Computed values

## Ba3As2O6 [P-1]
r²SCAN shifted to the HSE06 gap results
static refractive index n(0): 1.88
high-frequency dielectric constant: 3.54
real refractive index (589 nm): 1.92
long-wavelength Δn: 0.036
optical birefringence at 589 nm: 0.041
Abbe value: 32

## MgCo2V2O8 [C2/m]
r²SCAN+U shifted to the HSE06 gap results
static refractive index n(0): 2.16
high-frequency dielectric constant: 4.68
real refractive index (589 nm): 2.25
long-wavelength Δn: 0.105
optical birefringence at 589 nm: 0.117
Abbe value: 18

## CsPbPS4 [Pnma]
r²SCAN+rVV10 shifted to the HSE06 gap results
static refractive index n(0): 2.31
high-frequency dielectric constant: 5.34
real refractive index (589 nm): 2.43
long-wavelength Δn: 0.079
optical birefringence at 589 nm: 0.117
Abbe value: 14

## As2Se3 [R-3m]
r²SCAN+rVV10 shifted to the HSE06 gap results
static refractive index n(0): 5.37
high-frequency dielectric constant: 28.8
real refractive index (589 nm): 6.03
long-wavelength Δn: 0.640
optical birefringence at 589 nm: 0.008
threshold energy for direct absorption of 1 per micrometer: 0.98 eV
observed: As2Se3 (amorphous): refractive index = 2.9 (at 1060 nm, 298 K); As2Se3 (phase not stated): electronic permittivity = 8.8 (along c, 300 K)

## C6H16I4N2Pb [P21/c]
r²SCAN shifted to the HSE06 gap + SOC results
static refractive index n(0): 2.02
high-frequency dielectric constant: 4.08
real refractive index (589 nm): 2.18
long-wavelength Δn: 0.090
optical birefringence at 589 nm: 0.117
threshold energy for direct absorption of 1 per micrometer: 2.02 eV

## Al2SnBr8 [C2/m]
r²SCAN+rVV10 shifted to the HSE06 gap results
static refractive index n(0): 1.91
high-frequency dielectric constant: 3.65
real refractive index (589 nm): 1.97
long-wavelength Δn: 0.100
optical birefringence at 589 nm: 0.113
Abbe value: 19

## Ga2UBr6 [P21/c]
r²SCAN+U shifted to the HSE06 gap results
static refractive index n(0): 2.00
high-frequency dielectric constant: 4.01
real refractive index (589 nm): 2.08
long-wavelength Δn: 0.040
optical birefringence at 589 nm: 0.046
threshold energy for direct absorption of 1 per micrometer: 3.04 eV

## Na3TaF8 [C2/c]
r²SCAN shifted to the HSE06 gap results
static refractive index n(0): 1.47
high-frequency dielectric constant: 2.15
real refractive index (589 nm): 1.47
long-wavelength Δn: 0.027
optical birefringence at 589 nm: 0.028
Abbe value: 79